Computed values

DFT (r2SCAN) gives KLiF2 (C2/m) (remark: doubtful: the cell and its end members may not have kept one structure) an E_mix (ref. KF and LiF, both Fm-3m) of 100.9 meV per atom. hybrid DFT (HSE06) predicts that monoclinic K2LiF3 (C2/c, #15) (remark: doubtful: the cell and its end members may not have kept one structure) has an E_mix (ref. KF and LiF, both Fm-3m) of 114.1 meV per atom.